DFT results

Q: What does LDA give for a (11-20) slab of TiTa3C3 (titanium tantalum carbide) (R3m) (slab thickness = 7.7 Å)?
A: The specific surface energy is 3.92 J/m^2.

Task: estimate the PBEsol result for a (11-20) slab of CSi3 (R3m) (slab thickness = 8.3 Å).
Answer: specific surface energy 1.03 J/m^2

Q: What does PBE give for a (11-20) slab of CoAuIn4 intermetallic (R-3m) (slab thickness = 4.5 Å)?
A: The specific surface energy is 0.68 J/m^2.

Q: What does PET-OMAD-S (machine-learned potential) give for a (0001) slab of Pd3Zn intermetallic (P6_3/mmc) (slab thickness = 6.8 Å)?
A: The specific surface energy is 1.46 J/m^2.

Task: estimate the PBE result for the (110) surface of Fe2CoMn (P4/mmm) (5.9 Å film) (remark: doubtful: it includes the strain energy of another functional's geometry).
Answer: specific surface energy 2.49 J/m^2

Q: What does r²SCAN give for a (10-10) slab of CoNi2Si6 (cobalt nickel silicide) (P-3m1) (slab thickness = 6.6 Å) (remark: doubtful: it includes the strain energy of another functional's geometry)?
A: The specific surface energy is 1.83 J/m^2.

Experimentally, CeO2 (Fm-3m) has a mean surface energy of 0.86 J/m² (surface enthalpy, hydrated surface, averaged over facets, calorimetry on nanoparticles).
Q: What does r²SCAN give for a (111) slab of ceria (CeO2) (slab thickness = 6.3 Å)?
A: The specific surface energy is 0.85 J/m^2.

Q: What does revPBE give for a (0001) slab of hexagonal Ce2O3 (slab thickness = 11.9 Å) (remark: doubtful: it includes the strain energy of another functional's geometry)?
A: The specific surface energy is 0.40 J/m^2.

Measurements on Ag (Fm-3m) find a mean surface energy of 1.14 J/m².
Task: estimate the PET-OMat-S (machine-learned potential) result for a (0001) slab of 4H hexagonal Ag (slab thickness = 7.3 Å).
Answer: specific surface energy 0.72 J/m^2

Q: What does PET-OMat-S (machine-learned potential) give for a (001) slab of CaBi2 intermetallic (Cmcm) (slab thickness = 9.0 Å)?
A: The specific surface energy is 0.43 J/m^2.

Task: estimate the optB86b-vdW result for a (11-20) slab of Cd2MgS3 (cadmium magnesium sulfide) (P3m1) (slab thickness = 6.1 Å) (remark: doubtful: it includes the strain energy of another functional's geometry).
Answer: specific surface energy 0.63 J/m^2

Q: What does PET-OMat-S+D3(BJ) (machine-learned potential) give for a (001) slab of monoclinic HfO2 (slab thickness = 5.3 Å) (remark: doubtful: the cells may differ in a second way, such as a distortion that only some of them made, so their differences needn't come from the stated change)?
A: The specific surface energy is 1.54 J/m^2.

Q: What does r²SCAN give for a (100) slab of PdNiGe (palladium nickel germanide) (P4/nmm) (slab thickness = 3.6 Å) (remark: doubtful: it includes the strain energy of another functional's geometry)?
A: The specific surface energy is 1.58 J/m^2.

Q: What does PBE give for a (111) slab of Cs2SnI6 (cesium tin iodide) (Fm-3m) (slab thickness = 20.9 Å)?
A: The specific surface energy is 0.04 J/m^2.

Q: What does PET-OMAD-S (machine-learned potential) give for the (100) surface of CsSrBr3 (Pnma) (8.4 Å film)?
A: The specific surface energy is 0.20 J/m^2.

Q: What does PBE give for the (11-20) surface of ScInN2 (P3m1) (5.3 Å film)?
A: The specific surface energy is 1.43 J/m^2.

Q: What does RPBE give for a (11-20) slab of Al5P2As3 (R3m) (slab thickness = 8.0 Å) (remark: doubtful: it includes the strain energy of another functional's geometry)?
A: The specific surface energy is 0.65 J/m^2.

Q: What does SevenNet-l3i5 (machine-learned potential) give for the (100) surface of HfTiSi2 (Pmn21) (7.4 Å film)?
A: The specific surface energy is 1.86 J/m^2.

Q: What does LDA give for a (100) slab of Li3Mo2AlO6 (lithium molybdenum aluminum oxide) (C2/m) (slab thickness = 9.0 Å)?
A: The specific surface energy is 2.64 J/m^2.

Q: What does SevenNet-l3i5 (machine-learned potential) give for the (110) surface of rock-salt RbBr (Fm-3m) (14.5 Å film)?
A: The specific surface energy is 0.17 J/m^2.

Q: What does PET-OMat-S (machine-learned potential) give for a (110) slab of B2 TiRu (Pm-3m) (slab thickness = 8.7 Å)?
A: The specific surface energy is 2.52 J/m^2.

Q: What does r²SCAN give for the (100) surface of MoGeSi (Pmn21) (3.4 Å film) (remark: doubtful: it includes the strain energy of another functional's geometry)?
A: The specific surface energy is 1.97 J/m^2.

Q: What does r2SCAN+rVV10 give for a (100) slab of BaTe3 (barium telluride) (P-42_1m) (slab thickness = 15.8 Å) (remark: doubtful: it includes the strain energy of another functional's geometry)?
A: The specific surface energy is 0.39 J/m^2.

Q: What does PET-OMat-S (machine-learned potential) give for the (110) surface of β-HgS (F-43m) (10.4 Å film)?
A: The specific surface energy is 0.17 J/m^2.

Q: What does PET-MAD-S 1.6 (machine-learned potential) give for a (0001) slab of LuAl3 intermetallic (P6_3/mmc) (slab thickness = 9.2 Å)?
A: The specific surface energy is 1.30 J/m^2.

Task: estimate the LDA result for a (110) slab of BN (F-43m) (slab thickness = 6.4 Å) (remark: doubtful: it includes the strain energy of another functional's geometry).
Answer: specific surface energy 3.46 J/m^2

Q: What does PBE give for a (110) slab of RuNiAl3 intermetallic (I4mm) (slab thickness = 6.5 Å) (remark: doubtful: it includes the strain energy of another functional's geometry)?
A: The specific surface energy is 1.57 J/m^2.

Q: What does LDA (VWN) give for a (110) slab of RuFe2Ni intermetallic (P4/mmm) (slab thickness = 6.3 Å) (remark: doubtful: it includes the strain energy of another functional's geometry)?
A: The specific surface energy is 2.68 J/m^2.

Q: What does AM05 give for the (100) surface of FeCoPd (I4mm) (7.0 Å film) (remark: doubtful: it includes the strain energy of another functional's geometry)?
A: The specific surface energy is 2.43 J/m^2.

Task: estimate the LDA result for the (101) surface of CuAl2-type CrSb2 (I4/mcm) (8.6 Å film) (remark: doubtful: it includes the strain energy of another functional's geometry).
Answer: specific surface energy 0.94 J/m^2

Q: What does PBEsol give for a (11-20) slab of TaNb3C4 (tantalum niobium carbide) (R-3m) (slab thickness = 6.3 Å)?
A: The specific surface energy is 3.46 J/m^2.

Task: estimate the PET-MAD-S 1.6+D3(BJ) (machine-learned potential) result for a (100) slab of Sc5AlN6 (scandium aluminum nitride) (C2/m) (slab thickness = 6.7 Å).
Answer: specific surface energy 1.67 J/m^2